Compound & Symmetry & Case & Theory & Isomer shift of ⁹⁹Ru [mm/s] \\
\hline
Ba3Ru2O10 & P3 & element: Ru & r2SCAN, calibrated & 0.66 \\